* a-Si3N4 with 4.3 NH2/nm² and 4.3 NH/nm², reaction [C2H4S2]H* + HfCl4 → [C2H4S2]HfCl3* + HCl at a full inhibitor layer of 1,2-ethanedithiol (bound by ethanedithiol + NH2* → C2H5S2* + NH3; 3.4 per nm²), less one molecule per cell,, in-plane cell area 1.16 nm²: HSE06-D3(BJ)//r2SCAN+rVV10 (remark: not checked against measurements; its edge-sharing tetrahedra may be unusually reactive; one patch of a glass that a learned potential made; the reference layer relaxed to a lower form; the slab has a lower form) reaction energy (from the separated reactants to the adsorbed products) -0.29 eV, reaction energy (from the separated reactants to the separated products) 0.29 eV
* CN adsorbed on Al/Co-terminated CoAl(110): rev-vdW-DF2 net Bader charge on the adsorbate -1.13 e, work function change on adsorption (one adsorbate per 0.91 nm²) 0.22 eV, highest harmonic wavenumber of the adsorbate 1669 cm-1